According to r²SCAN, BaHg2O2Cl2 [No. 127] (at 300 K) has a lattice contribution to the thermal conductivity parallel to a of 1.1 W m⁻¹ K⁻¹, a LTC along the b-axis of 1.1 W m⁻¹ K⁻¹ and a κ_L,c of 1.2 W m⁻¹ K⁻¹.

At the r²SCAN+U level, mullite-type NdMn2O5 (at 600 K) shows a lattice thermal conductivity (k_L) of 6.2 W m⁻¹ K⁻¹, a lattice thermal conductivity without isotope scattering of 6.2 W m⁻¹ K⁻¹, a phonon thermal conductivity for a grain size of 100 nm of 4.1 W m⁻¹ K⁻¹, a phonon thermal diffusivity D_ph of 1.9 mm²/s, a volumetric heat capacity at constant volume of 3.28 MJ/(m³ K) and a heat-capacity-weighted anharmonic linewidth (% of frequency) of 2.1.

According to r²SCAN, corundum-type Mg4Ta2O9 [No. 165] (at 300 K) has a lattice thermal conductivity (k_L) of 7.9 W m⁻¹ K⁻¹, a lattice thermal conductivity without isotope scattering of 8.0 W m⁻¹ K⁻¹, a phonon thermal conductivity for a grain size of 100 nm of 4.5 W m⁻¹ K⁻¹, a phonon thermal diffusivity D_ph of 2.8 mm²/s, a volumetric heat capacity at constant volume of 2.84 MJ/(m³ K) and a heat-capacity-weighted anharmonic linewidth (% of frequency) of 1.6.

At the r²SCAN level, CaBO2(OH) [P21/c] (at 600 K) shows a lattice thermal conductivity (k_L) of 2.8 W m⁻¹ K⁻¹, a lattice thermal conductivity without isotope scattering of 2.8 W m⁻¹ K⁻¹, a phonon thermal conductivity for a grain size of 100 nm of 2.5 W m⁻¹ K⁻¹, a phonon thermal diffusivity D_ph of 0.91 mm²/s, a volumetric heat capacity at constant volume of 3.03 MJ/(m³ K) and a heat-capacity-weighted anharmonic linewidth (% of frequency) of 5.4.